Computed values

crystal, symmetry, case, method, result
tetragonal Co4PtNi4, I4/mmm, -2.4% uniaxial deformation along [100], PBEsol+DMFT, largest lasting moment of a d shell in the paramagnet 1.069 μB; largest instantaneous moment of a d shell 1.697 μB; mass enhancement of the quasiparticles 2.460
NiPSiO, Pmc21, on the lattice of MnPSiO, PBEsol+DMFT, largest lasting moment of a d shell in the paramagnet 0.691 μB; largest instantaneous moment of a d shell 1.030 μB; mass enhancement of the quasiparticles 4.317
MnN, I4/mmm, -, PBEsol+DMFT, largest lasting moment of a d shell in the paramagnet 3.265 μB; largest instantaneous moment of a d shell 3.521 μB
hexagonal TiVIr6, P-6m2, under 5 GPa, PBEsol+DMFT, largest lasting moment of a d shell in the paramagnet 0.121 μB; largest instantaneous moment of a d shell 1.824 μB; mass enhancement of the quasiparticles 1.043
cubic MgCoIrSn, F-43m, biaxially strained by +3% in the (110) plane, PBEsol+DMFT, largest lasting moment of a d shell in the paramagnet 0.513 μB; largest instantaneous moment of a d shell 1.430 μB; mass enhancement of the quasiparticles 1.953
Mn2AlB2 MAB phase, Cmmm, -2.4% biaxial strain in the (100) plane, PBEsol+DMFT, largest lasting moment of a d shell in the paramagnet 0.370 μB; largest instantaneous moment of a d shell 1.825 μB; mass enhancement of the quasiparticles 1.512
tetragonal Pt2PdSi2, P4/mbm, -, PBEsol+DMFT, largest lasting moment of a d shell in the paramagnet 0.006 μB; largest instantaneous moment of a d shell 0.671 μB; mass enhancement of the quasiparticles 1.005
trigonal Cu2VAlO4, P-3m1, -, PBEsol+DMFT, largest lasting moment of a d shell in the paramagnet 1.589 μB; largest instantaneous moment of a d shell 2.073 μB; mass enhancement of the quasiparticles 3.616